## SnWO5 (space group Pm), +3.6% shear strain between [100] and [010]
GGA-PBE results
remark: doubtful: the cells may differ in a second way, such as a distortion that only some of them made, so their differences needn't come from the stated change
average distance from each atom to its closest neighbor: 1.898 Å

## palladium ditelluride, two-dimensional structure
r²SCAN results
average distance from each atom to its closest neighbor: 2.607 Å
vertical height h between the lowest and highest atoms: 1.701 Å
cell length a: 6.081 Å
lattice constant b: 6.400 Å
mean Te-site bond distance (CN = 3): 2.669 Å

## In3B2As5 (space group Cm), at the lattice parameters of Ga3B2As5
GGA-PBEsol results
average distance from each atom to its closest neighbor: 2.333 Å
mean In-site bond distance (CN = 4): 2.651 Å

## InGaSe2 (space group I222), on the lattice of InGaTe2
GGA-PBEsol results
average distance from each atom to its closest neighbor: 2.729 Å
mean Se-site bond distance (CN = 2): 2.560 Å